Calculated properties

amorphous In-Ga-Zn oxide (In:Ga:Zn = 2:1:1), In atom (with a share of the trapped electrons; neighbours O at 2.06, 2.08 and 2.18 Å; nearest metal In at 2.81 Å; 1.26 Å from the defect) at an O vacancy (charge 0; the missing O was bonded to 2 In and 2 Zn; nearest metals In at 1.3 Å, In at 1.8 Å, Zn at 2.3 Å, Zn at 2.7 Å and Ga at 3.5 Å) by LAK ΔSCF on r2SCAN geometries (remark: not checked against measurements; a learned potential made the glass; includes a lasting rearrangement of the glass) -> core-level In 3d binding-energy shift (relative to its element's mean in the defect-free film) -0.29 eV
amorphous In-Ga-Zn oxide (In:Ga:Zn = 4:2:3), In atom (with a share of the trapped electrons; neighbours O at 2.19, 2.20, 2.24, 2.28 and 2.63 Å; nearest metal Ga at 2.78 Å; 1.84 Å from the defect) at an O vacancy (charge 0; the missing O was bonded to 2 In and 1 Ga; nearest metals Ga at 1.4 Å, In at 1.8 Å, In at 2.3 Å, Zn at 2.7 Å and Zn at 3.4 Å) by HSE06 ΔSCF on r2SCAN geometries (remark: not checked against measurements; a learned potential made the glass) -> core-level In 3d binding-energy shift (relative to its element's mean in the defect-free film) -0.39 eV
CuAu-type In₀.₅Ga₀.₅As, H interstitial paired with an As monovacancy (Hᵢ–V_As), In and Ga in alternate (001) planes (the real alloy is mostly random), charge +2, atom: In with 1 H at 2.02 Å and 3 As at 2.61 to 2.66 Å, 2.0 Å from the defect by r2SCAN ΔSCF (remark: such values missed their lab check, which had only other elements; one k-point can split like atoms by about 0.3 eV) -> core-level In 3d binding-energy shift (relative to the perfect crystal) 0.67 eV, initial-state part of the In 3d shift (relative to the perfect crystal) 0.69 eV, final-state (screening) part of the In 3d shift (relative to the perfect crystal) -0.02 eV
a-InGaZnO₄ (low density, 5.53 g/cc), In atom (with a share of the trapped electrons; neighbours O at 2.14, 2.21, 2.24 and 2.36 Å; nearest metal Ga at 2.80 Å; 1.82 Å from the defect) at an O vacancy (charge 0; the missing O was bonded to 1 In, 1 Ga and 1 Zn; nearest metals Ga at 1.6 Å, In at 1.8 Å, Zn at 1.9 Å, Zn at 3.1 Å and Zn at 3.1 Å) by r2SCAN ΔSCF (remark: not checked against measurements; a learned potential made the glass; includes a lasting rearrangement of the glass) -> core-level In 3d binding-energy shift (relative to its element's mean in the defect-free film) -0.40 eV
a-InGaZnO (In:Ga:Zn = 3:1:2), In atom (neighbours O at 2.05, 2.15, 2.21 and 2.50 Å; H at 1.78 Å; nearest metal Zn at 3.31 Å; 1.78 Å from the defect) at an O vacancy holding one H (charge +1; as H on metal; the missing O was bonded to 2 In and 1 Ga; nearest metals In at 2.0 Å, In at 2.4 Å, Ga at 2.4 Å, Ga at 3.2 Å and Zn at 3.5 Å) by r2SCAN ΔSCF (remark: not checked against measurements; a learned potential made the glass; without the cell's charged background, about 0.2 eV higher per unit of positive charge) -> core-level In 3d binding-energy shift (relative to its element's mean in the defect-free film) 0.15 eV
a-InGaZnO (In:Ga:Zn = 3:2:1), In atom (with a share of the trapped electrons; neighbours O at 2.13, 2.16, 2.16, 2.29 and 2.30 Å; nearest metal Zn at 2.89 Å; 2.92 Å from the defect) at an O vacancy holding one H (charge -1; as H on metal; the missing O was bonded to 2 In and 2 Ga; nearest metals In at 2.0 Å, In at 2.3 Å, Ga at 2.3 Å, Ga at 2.3 Å and In at 2.9 Å) by HSE06 ΔSCF on r2SCAN geometries (remark: not checked against measurements; a learned potential made the glass; it may ionize in a larger cell; metals trap two of the electrons, and in HSE06 such forms are almost never as stable as charge +1; without the cell's charged background, about 0.2 eV higher per unit of positive charge) -> core-level In 3d binding-energy shift (relative to its element's mean in the defect-free film) -0.87 eV
a-InGaZnO (In:Ga:Zn = 5:1:6), In atom (with a share of the trapped electrons; neighbours O at 2.11, 2.14, 2.22 and 2.28 Å; nearest metal In at 3.09 Å; 3.44 Å from the defect) at interstitial H (charge -1; as a hydroxyl; nearest metals In at 2.5 Å, In at 2.6 Å, Zn at 2.6 Å, Zn at 2.7 Å and In at 2.9 Å) by r2SCAN ΔSCF (remark: not checked against measurements; a learned potential made the glass; it may ionize in a larger cell; metals trap two of the electrons, and in HSE06 such forms are almost never as stable as charge +1; includes a lasting rearrangement of the glass; without the cell's charged background, about 0.2 eV higher per unit of positive charge) -> core-level In 3d binding-energy shift (relative to its element's mean in the defect-free film) -0.19 eV
amorphous In-Ga-Zn oxide (In:Ga:Zn = 5:1:3), In atom (with a share of the trapped electrons; neighbours O at 2.15, 2.26, 2.29, 2.38 and 2.65 Å; nearest metal In at 3.04 Å; 4.92 Å from the defect) at an O vacancy holding one H (charge -1; as H on metal; the missing O was bonded to 3 In and 1 Zn; nearest metals In at 1.7 Å, Zn at 2.1 Å, In at 2.5 Å, In at 2.6 Å and In at 3.4 Å) by HSE06 ΔSCF on r2SCAN geometries (remark: not checked against measurements; a learned potential made the glass; it may ionize in a larger cell; metals trap two of the electrons, and in HSE06 such forms are almost never as stable as charge +1; without the cell's charged background, about 0.2 eV higher per unit of positive charge) -> core-level In 3d binding-energy shift (relative to its element's mean in the defect-free film) -0.29 eV
amorphous InZnO_x (In/Zn = 5/1), In atom (neighbours O at 2.12, 2.13, 2.16, 2.18 and 2.34 Å; H at 1.98 Å; nearest metal In at 3.16 Å; 1.98 Å from the defect) at interstitial H (charge -1; as H on metal; nearest metals In at 2.0 Å, In at 2.0 Å, In at 2.7 Å, In at 3.1 Å and In at 3.2 Å) by LAK ΔSCF on r2SCAN geometries (remark: not checked against measurements; a learned potential made the glass; usually not the lowest form at this charge; includes a lasting rearrangement of the glass; without the cell's charged background, about 0.2 eV higher per unit of positive charge) -> core-level In 3d binding-energy shift (relative to its element's mean in the defect-free film) 0.09 eV
non-crystalline In₂O₃, In atom (neighbours O at 2.15, 2.18, 2.19 and 2.42 Å; H at 1.80 Å; nearest metal In at 3.19 Å; 1.8 Å from the defect) at an O vacancy holding two H (charge +2; as one H on metal and a hydroxyl; the missing O was bonded to 4 In; nearest metals In at 2.0 Å, In at 2.3 Å, In at 2.4 Å, In at 3.0 Å and In at 3.7 Å) by HSE06 ΔSCF on r2SCAN geometries (remark: not checked against measurements; a learned potential made the glass; without the cell's charged background, about 0.2 eV higher per unit of positive charge) -> core-level In 3d binding-energy shift (relative to its element's mean in the defect-free film) 0.31 eV
amorphous InZnO_x (In/Zn = 1/2), In atom (with a share of the trapped electrons; neighbours O at 2.13, 2.25, 2.28 and 2.32 Å; nearest metal Zn at 2.62 Å; 4.24 Å from the defect) at interstitial H (charge -1; as a hydroxyl; nearest metals Zn at 2.5 Å, Zn at 2.5 Å, Zn at 2.6 Å, Zn at 2.6 Å and In at 2.7 Å) by LAK ΔSCF on r2SCAN geometries (remark: not checked against measurements; a learned potential made the glass; it may ionize in a larger cell; metals trap two of the electrons, and in HSE06 such forms are almost never as stable as charge +1; without the cell's charged background, about 0.2 eV higher per unit of positive charge) -> core-level In 3d binding-energy shift (relative to its element's mean in the defect-free film) -0.38 eV
a-InGaZnO (In:Ga:Zn = 1:1:2), In atom (neighbours O at 2.10, 2.13, 2.14, 2.20 and 2.31 Å; nearest metal Ga at 3.01 Å; 2.21 Å from the defect) at an O vacancy (charge +2; the missing O was bonded to 1 In and 2 Ga; nearest metals In at 2.2 Å, Ga at 3.0 Å, Ga at 3.0 Å, Zn at 3.1 Å and Ga at 3.4 Å) by r2SCAN ΔSCF (remark: not checked against measurements; a learned potential made the glass; without the cell's charged background, about 0.2 eV higher per unit of positive charge) -> core-level In 3d binding-energy shift (relative to its element's mean in the defect-free film) 0.40 eV
a-InGaZnO (In:Ga:Zn = 2:3:1), In atom (with a share of the trapped electrons; neighbours O at 2.12, 2.15, 2.23 and 2.42 Å; nearest metal In at 2.95 Å; 1.82 Å from the defect) at an O vacancy holding one H (charge -1; as H on metal; the missing O was bonded to 2 In, 1 Ga and 1 Zn; nearest metals In at 1.5 Å, In at 1.8 Å, In at 2.6 Å, In at 2.8 Å and Ga at 3.4 Å) by LAK ΔSCF on r2SCAN geometries (remark: not checked against measurements; a learned potential made the glass; metals trap two of the electrons, and in HSE06 such forms are almost never as stable as charge +1; without the cell's charged background, about 0.2 eV higher per unit of positive charge) -> core-level In 3d binding-energy shift (relative to its element's mean in the defect-free film) 0.22 eV
a-InGaZnO (In:Ga:Zn = 10:1:1), In atom (with a share of the trapped electrons; neighbours O at 2.15, 2.23 and 2.29 Å; nearest metal Zn at 2.72 Å; 3.75 Å from the defect) at interstitial H (charge -1; as a hydroxyl; nearest metals Zn at 2.5 Å, In at 2.6 Å, In at 2.7 Å, In at 3.4 Å and In at 3.6 Å) by HSE06 ΔSCF on r2SCAN geometries (remark: not checked against measurements; a learned potential made the glass; it may ionize in a larger cell; metals trap two of the electrons, and in HSE06 such forms are almost never as stable as charge +1; includes a lasting rearrangement of the glass; without the cell's charged background, about 0.2 eV higher per unit of positive charge) -> core-level In 3d binding-energy shift (relative to its element's mean in the defect-free film) -0.58 eV
amorphous In-Ga oxide (In:Ga = 3:1), In atom (neighbours O at 2.07, 2.07, 2.09, 2.09 and 2.29 Å; nearest metal In at 3.12 Å), defect-free, quenched sample 2 by r2SCAN ΔSCF (remark: not checked against measurements; a learned potential made the glass) -> core-level In 3d binding-energy shift (relative to its element's mean in the defect-free film) -0.16 eV
a-InGaZnO (In:Ga:Zn = 2:1:2), In atom (neighbours O at 2.07, 2.07, 2.13, 2.18 and 2.20 Å; nearest metal Zn at 3.08 Å), defect-free, melt-quenched sample 4 by HSE06 ΔSCF on r2SCAN geometries (remark: not checked against measurements; a learned potential made the glass) -> core-level In 3d binding-energy shift (relative to its element's mean in the defect-free film) 0.21 eV
a-InGaZnO (In:Ga:Zn = 1:3:2), In atom (with a share of the trapped electrons; neighbours O at 2.21, 2.28 and 2.37 Å; nearest metal Zn at 3.04 Å; 4.13 Å from the defect) at interstitial H (charge -1; as a hydroxyl; nearest metals Ga at 2.4 Å, Zn at 2.6 Å, In at 3.0 Å, Ga at 3.1 Å and Zn at 3.3 Å) by HSE06 ΔSCF on r2SCAN geometries (remark: not checked against measurements; a learned potential made the glass; metals trap two of the electrons, and in HSE06 such forms are almost never as stable as charge +1; includes a lasting rearrangement of the glass; without the cell's charged background, about 0.2 eV higher per unit of positive charge) -> core-level In 3d binding-energy shift (relative to its element's mean in the defect-free film) -0.42 eV
zinc-blende indium phosphide, H interstitial (Hᵢ), charge -1, atom: In with 1 H at 2.06 Å and 4 P at 2.56 to 2.74 Å, 2.1 Å from the defect by HSE06 ΔSCF on r2SCAN geometries (remark: such values missed their lab check, which had only other elements; one k-point can split like atoms by about 0.3 eV) -> core-level In 3d binding-energy shift (relative to the perfect crystal) -0.61 eV
amorphous In-Ga-Zn oxide (In:Ga:Zn = 4:1:1), In atom (with a share of the trapped electrons; neighbours O at 2.16, 2.22, 2.25, 2.27 and 2.61 Å; nearest metal In at 2.73 Å; 5.83 Å from the defect) at an O vacancy holding one H (charge -1; as H on metal; the missing O was bonded to 3 In and 1 Zn; nearest metals Zn at 1.6 Å, In at 2.1 Å, In at 2.2 Å, In at 3.6 Å and In at 3.7 Å) by LAK ΔSCF on r2SCAN geometries (remark: not checked against measurements; a learned potential made the glass; it may ionize in a larger cell; metals trap two of the electrons, and in HSE06 such forms are almost never as stable as charge +1; includes a lasting rearrangement of the glass; without the cell's charged background, about 0.2 eV higher per unit of positive charge) -> core-level In 3d binding-energy shift (relative to its element's mean in the defect-free film) -0.17 eV
amorphous Al2O3 on amorphous InGa3Zn2O8, In atom (bonded to 6 O at 2.06 to 2.34 Å; 5.2 Å into the amorphous InGa3Zn2O8 from the interface) in a stack by r2SCAN ΔSCF on HSE06 geometries (remark: atoms' shifts narrowly missed their lab check; one small model of the interface) -> core-level In 3d binding-energy shift (relative to the mean line inside the amorphous InGa3Zn2O8) -0.34 eV
amorphous InGaO_x (In/Ga = 2/1), metal with a share of the trapped electrons at interstitial H (charge -1; with two electrons trapped on metals) by HSE06 ΔSCF on r2SCAN geometries (remark: not checked against measurements; a learned potential made the glass; without the cell's charged background, about 0.2 eV higher per unit of positive charge; some sites may ionize in a larger cell; some sites aren't minima in HSE06; some sites include a lasting rearrangement of the glass; most sites are probably less stable than at charge +1) -> core-level In 3d binding-energy shift (relative to its element's mean in the defect-free film, mean over 11 sites where that is In) -0.49 eV, core-level In 3d binding-energy shift (relative to its element's mean in the defect-free film, lowest of 11 sites where that is In) -1.10 eV, core-level In 3d binding-energy shift (relative to its element's mean in the defect-free film, highest of 11 sites where that is In) -0.10 eV
amorphous InGaO_x (In/Ga = 1/5), In atom (with a share of the trapped electrons; neighbours O at 2.15, 2.15, 2.28 and 2.35 Å; nearest metal In at 2.94 Å; 2.03 Å from the defect) at an O vacancy (charge 0; the missing O was bonded to 2 In and 2 Ga; nearest metals In at 2.0 Å, In at 2.0 Å, Ga at 2.1 Å, Ga at 2.5 Å and Ga at 3.1 Å) by HSE06 ΔSCF on r2SCAN geometries (remark: not checked against measurements; a learned potential made the glass) -> core-level In 3d binding-energy shift (relative to its element's mean in the defect-free film) -0.49 eV
bilayer of a-HfO₂ on top of a-In₃GaZn₂O₈, In atom (bonded to 5 O at 2.06 to 2.20 Å; 2.6 Å from the defect's centre; 3.2 Å into the amorphous In3GaZn2O8 from the interface) at N on O's site with added H (charge +3; spin moment 1 μB; 1.8 Å into the amorphous In3GaZn2O8 from the interface) in a stack by r2SCAN ΔSCF on HSE06 geometries (remark: atoms' shifts narrowly missed their lab check; one small model of the interface; the mean of any spin-split line; includes a wider rearrangement of the stack; atoms move off their sites; a lower structure may be missing) -> core-level In 3d binding-energy shift (relative to the mean line inside the amorphous In3GaZn2O8 without the defect) 0.51 eV
bilayer of a-Al₂O₃ on top of a-In₃GaZn₂O₈, In atom (bonded to 5 O at 2.06 to 2.31 Å and 1 F at 2.27 Å; bonded to the added F; 6.6 Å into the amorphous In3GaZn2O8 from the interface) at an O vacancy with added 2 F (charge 0; 6.6 Å into the amorphous In3GaZn2O8 from the interface) in a stack by HSE06 ΔSCF (remark: atoms' shifts narrowly missed their lab check; one small model of the interface; includes a wider rearrangement of the stack) -> core-level In 3d binding-energy shift (relative to the same atom without the defect) 0.42 eV
amorphous In-Zn oxide (In:Zn = 2:1), In atom (neighbours O at 2.04, 2.18, 2.24 and 2.30 Å; H at 1.81 Å; nearest metal In at 3.31 Å; 1.81 Å from the defect) at an O vacancy holding one H (charge +1; as H on metal; the missing O was bonded to 3 In; nearest metals In at 1.8 Å, In at 2.1 Å, In at 3.5 Å, In at 3.6 Å and In at 3.6 Å) by LAK ΔSCF on r2SCAN geometries (remark: not checked against measurements; a learned potential made the glass; includes a lasting rearrangement of the glass; without the cell's charged background, about 0.2 eV higher per unit of positive charge) -> core-level In 3d binding-energy shift (relative to its element's mean in the defect-free film) -0.06 eV
a-InGaZnO (In:Ga:Zn = 3:1:1), In atom (neighbours O at 2.06, 2.08, 2.12, 2.12 and 2.62 Å; nearest metal Zn at 3.00 Å; 2.59 Å from the defect) at an O vacancy (charge +2; the missing O was bonded to 2 In and 1 Zn; nearest metals In at 2.6 Å, In at 2.6 Å, Zn at 2.9 Å, Ga at 3.1 Å and In at 3.5 Å) by r2SCAN ΔSCF (remark: not checked against measurements; a learned potential made the glass; includes a lasting rearrangement of the glass; without the cell's charged background, about 0.2 eV higher per unit of positive charge) -> core-level In 3d binding-energy shift (relative to its element's mean in the defect-free film) 0.08 eV